Simulation summary

crystal & functional & Ru-Cl distance in the transition state (breaking bond) [Å] & magnitude of the transition state's imaginary frequency (rigid slab) [cm-1] & net Bader charge on the adsorbate in the transition state [e] & zero-point correction to the forward barrier [eV] \\
\hline
decomposition of chemisorbed or physisorbed RuCl3 to surface-bound RuCl2 and Cl on Al/Ru-terminated RuAl(110) & rev-vdW-DF2 & 3.06 & 71 & -1.82 & -0.01 \\